Within HSEsol, In4Ga2N5As (P1) is found to have a DOS near EF (about ±0.4 eV) of 0.056 states/eV per atom.
Within DFT-HSE06, the Zr_Mn defect in tetragonal MnAl intermetallic (P4/mmm) (1 in every 16 substituted) is found to have a DOS near EF (about ±0.4 eV) of 0.378 states/eV per atom, a spin polarization near the Fermi level of -29.28 %, a net spin magnetization integrated over the cell of 57.51 Bohr magnetons and a maximum site-projected spin moment of 4.208 Bohr magnetons.
Within DFT-PBEsol, the P_Mn (q = 0) defect in trigonal MnPdP (manganese palladium phosphide) (P31m) (27 atoms/cell) is found to have a DOS near EF (about ±0.4 eV) of 0.593 states/eV per atom, a spin polarization near the Fermi level of -26.81 %, a net spin magnetization integrated over the cell of 12.87 Bohr magnetons and a maximum site-projected spin moment of 2.390 Bohr magnetons.
triclinic Hf3Ge (hafnium germanide) (P1) was studied in DFT-HSE06, where its DOS near EF (about ±0.4 eV) equals 0.613 states/eV per atom.
The Ag_In (q = 0) defect in orthorhombic SrAgIn2 intermetallic (Cmcm) (32 atoms/cell) was studied in DFT-HSE06, where its DOS near EF (about ±0.4 eV) equals 0.338 states/eV per atom.
The O_N defect (site 5 of 5) in trigonal Ga4Al2N5As (P3m1) (1 in every 15 substituted) was studied in r2SCAN+D4, where its DOS near EF (about ±0.4 eV) equals 0.134 states/eV per atom.
The Sc_Hf (q = 0) defect in cubic ScHfPtPd intermetallic (F-43m) (32 atoms/cell) was studied in r2SCAN-L, where its DOS near EF (about ±0.4 eV) equals 0.792 states/eV per atom.
SrIrRh2Ga4 (R-3m) was studied in DFT-PBEsol, where its DOS near EF (about ±0.4 eV) equals 0.392 states/eV per atom.
Within DFT (LDA), the Cl_C defect in hexagonal Ti6CSb2 (P-62m) (1 in every 6 substituted) is found to have a DOS near EF (about ±0.4 eV) of 0.930 states/eV per atom.
Within SOGGA, the Pb_W defect (site 2 of 2) in trigonal Ti3Nb2W2N7 (titanium niobium tungsten nitride) (P3m1) (with 12.5% lead) is found to have a DOS near EF (about ±0.4 eV) of 0.404 states/eV per atom.
tetragonal Rh5Sn7 intermetallic (I4mm) was studied in OFR2, where its DOS near EF (about ±0.4 eV) equals 0.426 states/eV per atom.
The Ca_Y defect (next to 1 Ni and 6 Pt) in monoclinic Y3Pt2Ni intermetallic (P2_1/m) (1 in every 12 substituted) was studied in DFT-HSE06, where its DOS near EF (about ±0.4 eV) equals 0.502 states/eV per atom.